Compound & Symmetry & System & Method & Remark & Typical Ti–Ti NN distance [Å] & Typical distance d(Ti–Si) to the closest Si atom [Å] & Typical Si–Si NN distance [Å] \\
\hline
titanium disilicide (TiSi2) & #63 & Ti randomly substituted for Si, 12.1 per 100 lattice sites, or 18% of the Si sites & PBEsol & a cell changed shape, which a film might not allow & 2.70 & 2.55 & 2.48 \\